DFT results

compound	space group	system	theory	remark	PAW-sphere p spin population of the atom [electrons]
beta-Si3N4	P63/m	vacancy of Si, charge 0, spin 1, about Cs symmetry, nucleus: N with 3 Si at 1.77 Å, 3.14 Å from the atom with the most spin	HSE	-	0.023
monoclinic HfO2	P21/c	C on O's site, charge +3, spin 1/2, on the O site with 3 Hf at a mean 2.08 Å, about C1 symmetry, nucleus: O with 1 C at 1.38 Å and 2 Hf at 2.20 Å, 1.38 Å from the atom with the most spin	HSE	-	0.078
alpha-quartz SiO2	-	point defect P_O, charge +1, spin 1, about C1 symmetry, nucleus: O with 2 Si at 1.59 to 1.64 Å, 3.09 Å from the atom with the most spin	HSE	the ground state is unsure	0.035
theta-Al2O3	-	point defect V_O, charge -1, spin 1/2, on the O site with 3 Al at a mean 1.79 Å, about Cs symmetry, nucleus: O with 4 Al at 1.88 to 1.98 Å, 4.4 Å from the atom with the most spin, mean of 2 alike	HSE	-	0.015